formula & space group & case & method & result \\
\hline
HfAgZn & P4/nmm & neutral Hf vacancy, 24-atom cell & optB88-vdW & density of states N(E) averaged over approximately EF ± 0.4 eV 0.542 states/eV per atom \\
Pd2SbTe3 & P-3 & point defect Sn_Sb, 1 of 6 replaced & MS-PBEl & density of states N(E) averaged over approximately EF ± 0.4 eV 0.459 states/eV per atom \\
Cs2NbClI5 & I4mm & point defect Br_Cl, 1 of 4 replaced & PET-MAD-S 1.6 (machine-learned potential) & substitution energy 0.37 eV \\
β-germanium nitride & - & point defect Te_Ge, 1 of 12 replaced & DFT-HSE06 & calculated widest band gap in the vicinity of the Fermi level 2.108 eV; calculated ε(lowest unoccupied) − ε(highest occupied) 2.108 eV \\